When Ti3Ag2Ge3 (Cmcm) is calculated with DFT-r2SCAN, the average volume per atom is 17 Å³/atom.

We ran r2SCAN+U on FeZrF6 (P-1) and found that its average volume per atom is 15 Å³/atom.

When Sc₂Ge₂SeF₁₃ (P1̄) is calculated with r2SCAN+rVV10, the average volume per atom is 14 Å³/atom.

When Sr7Cu4Tc6O21 (Fmmm) is calculated with r2SCAN+U, the average volume per atom is 14 Å³/atom.

When NbNi₃Se₅ (Pnma) is calculated with r2SCAN+rVV10, the average volume per atom is 17 Å³/atom.

We ran r2SCAN+rVV10 on TiPt₃Sb₅ (P2₁) and found that its average volume per atom is 22 Å³/atom.

When Na₁₅Zr₈ClO₂₄ (Cm) is calculated with DFT-HSE06, the average volume per atom is 13 Å³/atom.

When Na₂OsF₇ (P2₁/c) is calculated with DFT-r2SCAN, the average volume per atom is 12 Å³/atom.

We ran DFT-r2SCAN on V₆Ni₅Cu₄ (P4₂/mnm) and found that its average volume per atom is 12 Å³/atom.

When Co₆InN₃ (P4mm) is calculated with DFT-r2SCAN, the average volume per atom is 16 Å³/atom.

We ran r2SCAN+rVV10 on GeW₂S₆ (C2) and found that its average volume per atom is 20 Å³/atom.

We ran DFT-r2SCAN on In₂Ga₃N₅ (P4₂/mmc) and found that its average volume per atom is 13 Å³/atom.

When Li₄SrIn₄Ge₄ (P3̄m1) is calculated with DFT-r2SCAN, the average volume per atom is 22 Å³/atom.

We ran r2SCAN+rVV10 on SnGeO4 (P-421m) and found that its average volume per atom is 11 Å³/atom.

When TiMn₃RuP₄ (Cmcm) is calculated with r2SCAN+rVV10, the average volume per atom is 13 Å³/atom.

We ran DFT (LDA) on MoGa₂As₄ (P6̄m2) and found that its average volume per atom is 21 Å³/atom.